{"formula": "wurtzite GaN", "sg": "P63mc", "case": "Mn on Ga's site next to a vacancy of Ga, charge -3, spin 2, about Cs symmetry, nucleus: Ga with 4 N at 1.92 to 1.96 Å, 3.19 Å from the atom with the most spin, mean of 2 alike", "xc": "PBEsol on HSE06 geometries", "remark": "may be spin-contaminated; the isotropic part lacks core polarization", "isotropic hyperfine parameter a(⁶⁹Ga) [MHz]": 12.3, "anisotropic part (A∥ − a_iso)/2 of the ⁶⁹Ga hyperfine interaction [MHz]": 0.72}
{"formula": "GaP", "case": "defect pair of cadmium substituting for gallium and a phosphorus vacancy (Cd(Ga)–V(P)), charge +1, spin 1/2, about Cs symmetry, nucleus: Ga with 4 P at 2.36 to 2.39 Å, 3.68 Å from the atom with the most spin, mean of 2 alike, the lower in isotropic coupling's size of 2 such", "xc": "DD-PBE0 on HSE06 geometries", "remark": "this charge is never the stable one; the isotropic part lacks core polarization", "isotropic hyperfine parameter a(⁶⁹Ga) [MHz]": 15.2, "anisotropic part (A∥ − a_iso)/2 of the ⁶⁹Ga hyperfine interaction [MHz]": 1.96}
{"formula": "GaAs", "case": "defect pair of magnesium substituting for gallium and the hydrogen interstitial (Mg(Ga)–Hᵢ), charge -1, spin 1/2, about Cs symmetry, nucleus: Ga with 4 As at 2.46 to 2.57 Å, 4.21 Å from the atom with the most spin", "xc": "r2SCAN on HSE06 geometries", "remark": "this charge is never the stable one; not fully relaxed; the isotropic part lacks core polarization; in a test radical the isotropic part was over 25% off the all-electron value", "isotropic hyperfine parameter a(⁶⁹Ga) [MHz]": 1325, "anisotropic part (A∥ − a_iso)/2 of the ⁶⁹Ga hyperfine interaction [MHz]": 42.3}
{"formula": "monoclinic Ga₂O₃", "case": "defect pair of hafnium substituting for gallium and a native oxygen interstitial (Hf(Ga)–Oᵢ), charge 0, spin 1/2, on the Ga site with 6 O at a mean 2.00 Å, about C1 symmetry, nucleus: Ga with 5 O at 1.86 to 2.00 Å, 2.0 Å from the atom with the most spin", "xc": "HSE06", "remark": "this charge is never the stable one; the isotropic part lacks core polarization", "isotropic hyperfine parameter a(⁶⁹Ga) [MHz]": -93.6, "anisotropic part (A∥ − a_iso)/2 of the ⁶⁹Ga hyperfine interaction [MHz]": -2.32}